Relaxed structures from a DFT study of Pt(MeCp)Me3 adsorbed on bare Ge(100), with buckled dimers (p(2×2))

They can include metastable forms and reference structures, such as a clean host or a free molecule. Learned potentials proposed many of the starting structures, and made any amorphous part.

A slab (C9Ge56H32Pt), relaxed in r2SCAN+rVV10 with the first 32 atoms held:
98
Lattice="11.3135 0 0 0 11.3135 0 0 0 31" pbc="T T F"
H 3.683 0.842 5.007
H 9.322 0.855 5
H 4.815 1.974 5.007
H 10.459 1.992 5
H 0.855 3.665 5
H 6.498 3.683 5.007
H 1.992 4.802 5
H 7.63 4.815 5.007
H 3.665 6.511 5
H 9.34 6.498 5.007
H 4.802 7.649 5
H 10.472 7.63 5.007
H 0.842 9.34 5.007
H 6.511 9.322 5
H 1.974 10.472 5.007
H 7.649 10.459 5
Ge 2.828 0 5.938
Ge 8.485 0 5.938
Ge 0 2.828 5.938
Ge 5.657 2.828 5.938
Ge 2.828 5.657 5.938
Ge 8.485 5.657 5.938
Ge 0 8.485 5.938
Ge 5.657 8.485 5.938
Ge 1.414 1.414 7.353
Ge 7.071 1.414 7.353
Ge 4.243 4.243 7.353
Ge 9.899 4.243 7.353
Ge 1.414 7.071 7.353
Ge 7.071 7.071 7.353
Ge 4.243 9.899 7.353
Ge 9.899 9.899 7.353
Ge 0.021 5.634 8.749
Ge 11.302 0.006 8.762
Ge 8.527 2.791 8.763
Ge 2.787 2.867 8.759
Ge 5.651 5.674 8.763
Ge 2.868 8.445 8.763
Ge 8.434 8.532 8.756
Ge 5.658 11.31 8.765
Ge 9.888 7.083 10.042
Ge 4.212 1.438 10.096
Ge 7.086 4.225 10.09
Ge 1.444 9.892 10.091
Ge 9.922 1.396 10.26
Ge 1.399 4.256 10.263
Ge 4.261 7.055 10.264
Ge 7.039 9.918 10.264
Ge 8.517 5.668 11.447
Ge 11.309 8.46 11.428
Ge 5.671 2.822 11.471
Ge 2.845 11.292 11.494
Ge 8.462 0.022 11.706
Ge 0.025 2.804 11.726
Ge 2.85 5.635 11.719
Ge 5.624 8.507 11.733
Ge 7.022 1.536 13.034
Ge 9.748 4.181 13.047
Ge 7.192 7.062 13.002
Ge 1.459 7.218 13.027
Ge 9.906 9.778 12.974
Ge 1.611 1.458 13.092
Ge 4.198 4.05 13.081
Ge 4.104 9.935 13.089
Ge 6.353 4.907 13.807
Ge 0.723 10.627 13.813
Ge 10.699 6.267 13.862
Ge 5.087 0.576 14.236
Ge 8.978 8.013 14.466
Ge 8.032 3.227 14.616
Ge 2.374 8.927 14.635
Ge 3.293 2.378 14.749
H 6.785 9.527 14.704
H 9.025 11.144 15.504
H 4.669 7.196 15.744
C 6.427 9.807 15.687
H 6.406 7.016 15.992
C 6.028 11.206 15.989
H 6.792 0.667 16.081
C 5.504 7.481 16.397
H 10.439 10.563 16.447
C 5.618 8.966 16.467
C 9.365 10.755 16.464
Pt 8.405 8.99 16.745
H 10.962 8.263 16.809
C 5.071 11.092 17.073
H 9.111 0.124 17.273
C 4.822 9.772 17.334
H 5.298 7.058 17.382
C 10.131 8.188 17.513
H 4.648 0.626 17.596
H 9.918 7.129 17.695
H 4.132 9.381 18.07
H 10.405 8.672 18.451
C 7.892 9.678 18.629
H 7.189 10.51 18.555
H 7.4 8.842 19.139
H 8.77 9.981 19.201
